DFT (r2SCAN) gives tetragonal LaCu$_{2}$P$_{2}$ (I4/mmm) (remark: metallic, and in good metals electrons carry most of the heat) an electronic heat conductivity λ$_{e}$ at 300 K by the Wiedemann–Franz–Lorenz law of 24 W/m·K, a K/μ of 2.36, a longitudinal sound velocity v$_{L}$ of 5.03 km s⁻¹, a shear sound velocity of 2.62 km s⁻¹, an average sound speed v$_{avg}$ of 2.93 km s⁻¹, a T$_{Debye}$ of 339 K and an amorphous limit of the lattice thermal conductivity of 0.86 W/m·K.
DFT (r2SCAN) gives cubic Mg$_{3}$Ni$_{2}$Ga (Fd-3m) (remark: metallic, and in good metals electrons carry most of the heat) an electronic heat conductivity λ$_{e}$ at 300 K by the Wiedemann–Franz–Lorenz law of 64 W/m·K, a K/μ of 1.56, a longitudinal sound velocity v$_{L}$ of 5.90 km s⁻¹, a shear sound velocity of 3.47 km s⁻¹, an average sound speed v$_{avg}$ of 3.84 km s⁻¹, a T$_{Debye}$ of 459 K and an amorphous limit of the lattice thermal conductivity of 1.1 W/m·K.
DFT (r2SCAN) gives orthorhombic V$_{6}$Al$_{2}$C (Immm) (remark: metallic, and in good metals electrons carry most of the heat) an electronic thermal conductivity at 300 K from the Wiedemann–Franz law (PBEsol) of 13 W/m·K, a K/μ of 1.82, a longitudinal sound velocity v$_{L}$ of 7.38 km s⁻¹, a shear sound velocity of 4.15 km s⁻¹, an average sound speed v$_{avg}$ of 4.62 km s⁻¹, a T$_{Debye}$ of 586 K and an amorphous limit of the lattice thermal conductivity of 1.6 W/m·K.
DFT (r2SCAN) gives cubic V$_{3}$PdN (Pm-3m) (remark: metallic, and in good metals electrons carry most of the heat) an electronic thermal conductivity at 300 K from the Wiedemann–Franz law (PBEsol) of 24 W/m·K, a K/μ of 1.63, a longitudinal sound velocity v$_{L}$ of 7.15 km s⁻¹, a shear sound velocity of 4.15 km s⁻¹, an average sound speed v$_{avg}$ of 4.61 km s⁻¹, a T$_{Debye}$ of 594 K and an amorphous limit of the lattice thermal conductivity of 1.6 W/m·K.
r²SCAN+rVV10 gives La3Bi2Te (Immm) (remark: metallic, and in good metals electrons carry most of the heat) a charge-carrier thermal conductivity LσT at 300 K calculated with r²SCAN of 27 W/m·K, a K/μ of 1.81, a longitudinal sound velocity v$_{L}$ of 3.59 km s⁻¹, a shear sound velocity of 2.02 km s⁻¹, an average sound speed v$_{avg}$ of 2.25 km s⁻¹, a T$_{Debye}$ of 204 K and an amorphous limit of the lattice thermal conductivity of 0.39 W/m·K.
DFT (r2SCAN) predicts that orthorhombic TiW$_{3}$ (Immm) (remark: metallic, and in good metals electrons carry most of the heat) has an electronic heat conductivity λ$_{e}$ at 300 K by the Wiedemann–Franz–Lorenz law of 64 W/m·K, a K/μ of 2.71, a longitudinal sound velocity v$_{L}$ of 4.93 km s⁻¹, a shear sound velocity of 2.45 km s⁻¹, an average sound speed v$_{avg}$ of 2.75 km s⁻¹, a T$_{Debye}$ of 326 K and an amorphous limit of the lattice thermal conductivity of 0.87 W/m·K.
DFT (r2SCAN) gives Ni2N (P4/mmm) (remark: metallic, and in good metals electrons carry most of the heat) an electronic thermal conductivity at 300 K from the Wiedemann–Franz law (PBEsol) of 17 W/m·K, a K/μ of 2.92, a longitudinal sound velocity v$_{L}$ of 6.81 km s⁻¹, a shear sound velocity of 3.30 km s⁻¹, an average sound speed v$_{avg}$ of 3.71 km s⁻¹, a T$_{Debye}$ of 525 K and an amorphous limit of the lattice thermal conductivity of 1.7 W/m·K.
DFT (r2SCAN) gives orthorhombic BaInGa$_{2}$Ge (Imm2) (remark: metallic, and in good metals electrons carry most of the heat) an electronic heat conductivity λ$_{e}$ at 300 K by the Wiedemann–Franz–Lorenz law of 27 W/m·K, a K/μ of 2.12, a longitudinal sound velocity v$_{L}$ of 3.60 km s⁻¹, a shear sound velocity of 1.93 km s⁻¹, an average sound speed v$_{avg}$ of 2.16 km s⁻¹, a T$_{Debye}$ of 221 K and an amorphous limit of the lattice thermal conductivity of 0.49 W/m·K.